DFT results

| Crystal | Symmetry | Theory | Bulk elastic modulus [GPa] |
|---|---|---|---|
| Y3LuZn2In2 | I4mm | HSE06 | 63 |
| Pb₂CaSbBr₂Cl | P4/mmm, No. 123 | PET-OMAD-S (machine-learned potential) | 33 |
| Hf3Sc5In | Imm2 | PBEsol | 77 |
| PbCdSTe | R3m, No. 160 | PBEsol | 26 |
| Sc₃CoPt₂ | P4/mmm, No. 123 | SevenNet-0 (machine-learned potential) | 121 |
| Ru₆AlSi | P4/mmm, No. 123 | PET-OMat-S (machine-learned potential) | 231 |
| YScGe | P4/nmm, No. 129 | PET-OMat-S (machine-learned potential) | 68 |
| RbKZnO₂ | I4mm, No. 107 | PBEsol | 31 |
| CsTl₂NbSe₄ | I-42m, No. 121 | PBEsol | 19 |
| Ba₂AlAsO₆ | Fm-3m, No. 225 | PBEsol | 166 |
| ordered Hf₀.₅Zr₀.₅TaV₂Ge₂ | I4mm, No. 107 | PBEsol | 186 |
| Sc₃Pt₂Al | Immm, No. 71 | HSE06 | 115 |
| Ir2RhTe3S6 | C2/m | PBEsol | 103 |
| Ti2GaB3 | Imm2 | PET-OMat-S (machine-learned potential) | 185 |
| Al₃PAs₂ | P6₃mc, No. 186 | PET-OMAD-S+D3(BJ) (machine-learned potential) | 78 |
| Cs₂CdGeCl₆ | Fm-3m, No. 225 | PBEsol | 33 |
| AgCu2Cl4 | I-4 | PET-OMat-S (machine-learned potential) | 13 |
| LiNi₂AsP | Cmcm, No. 63 | r²SCAN | 107 |
| Ti₅Pt₃ | P-4m2, No. 115 | EAM (force field) | 153 |
| CaMgPH | P4/nmm, No. 129 | PET-OMAD-S (machine-learned potential) | 46 |
| RbBaHgAs | F-43m, No. 216 | PBEsol | 28 |
| BaMgCO₃F₂ | P6₃/m, No. 176 | SevenNet-0 (machine-learned potential) | 54 |
| TiIrNiZn | I-4m2 | SevenNet-l3i5 (machine-learned potential) | 190 |
| TaSi5Mo2Ru4 | I4/mmm | PET-OMAD-S (machine-learned potential) | 248 |